Formula; Symmetry; Theory; Result
K2PbO2; P-1; r²SCAN shifted to the HSE06 gap; "refractive index at 589 nm in a direction 30° from the b axis 2.00; n at 589 nm along the indicatrix axis 47° from the crystallographic c axis 2.04; index of refraction at 26° to the a-axis for a wavelength of 589 nm 2.10"
Li6MnS4; P42/nmc; r²SCAN shifted to the HSE06 gap; "refractive index perpendicular to the c axis at 589 nm 2.03; real part of the refractive index for E ∥ c at 589 nm 2.00"
CsK2V3F12; P-1; r²SCAN+U shifted to the HSE06 gap; "n at 589 nm along the indicatrix axis 14° from the crystallographic c axis 1.47; refractive index at 589 nm in a direction 18° from the b axis 1.48; index of refraction at 589 nm approximately perpendicular to the bc-plane 1.50"
LiGaW2O8; P2/c; r²SCAN shifted to the HSE06 gap; "index of refraction along b at a wavelength of 589 nm 2.16; index of refraction at 10° to the a-axis for a wavelength of 589 nm 2.21; index of refraction at 589 nm almost perpendicular to the ab-plane 2.26"